Calculated properties

compound, space group, case, theory, remark, result
AlLa5Zn4, P4/mmm, -, r²SCAN+SOC, -, atomic volume 26.7 Å³/atom
Fe3Ni2Pt, Pmma, "(100)-oriented surface, t_film = 7.3 Å", DFT-r2SCAN, -, vacuum work function 4.77 eV
Pt4Ta3, I4/mmm, -, DFT-PBEsol, -, lowest zone-centre optic mode frequency (negative when imaginary) 71.61 cm-1
YMoN3, Pmc21, "(010) surface, 11.8 Å film", DFT (LDA), doubtful: it includes the strain energy of another functional's geometry, γ_surf 1.19 J m⁻²
I5KRb4, I4/mmm, "(001)-oriented surface, t_film = 18.1 Å", N12, -, calculated minimum direct band gap 3.765 eV
Hf4AlP, P4/mcc, "Ti substituting for Hf, 1 in 16", r²SCAN+rVV10, doubtful: it includes the strain energy of another functional's geometry, substitutional energy 0.24 eV
AlGeP, P3m1, "(11-20)-oriented surface, t_film = 5.9 Å", DFT-r2SCAN, -, γ_surf 1.12 J m⁻²
AsBiO5Pb, P-1, -, DFT-PBEsol, -, aggregate shear-wave velocity VS 1.708 km/s; elastic Debye temperature θD 223.5 K
CaMg5Sc4, P4/mmm, "neutral Sc vacancy (next to 8 Mg and 6 Sc), 40-atom supercell", DFT-PBEsol, -, DOS within ~0.4 eV of EF 1.090 states/eV per atom
TaSe2, Cm, "Si substituting for Se (site 1 of 2), 1 in 24", HSE06+D3(BJ), -, DOS within ~0.4 eV of EF 0.326 states/eV per atom
LuSc5IrO12, P1, -, MACE-MPA-0+D3(BJ) (machine-learned potential), -, enthalpy of formation -3.18 eV/atom
GeO4Ti, Cmmm, "neutral H in an interstitial position, 24-atom simulation cell, with respect to the elemental phases", DFT-PBEsol, doubtful, E_form 0.13 eV